Computed values

Formula, Space group, Theory, Remark, Result
Sr₂Pd, No. 139, HSE06, without LO-TO splitting, highest phonon wavenumber at q = 0 (without LO–TO splitting) 134 cm⁻¹
HfTiBS, No. 164, PBEsol, -, C33 321.3 GPa; C44 145.7 GPa; VRH Poisson's ratio 0.207; longitudinal wave velocity of the polycrystalline aggregate 6.348 km/s; polycrystalline shear wave velocity 3.859 km/s; Debye temperature ΘD from the average sound velocity 524.5 K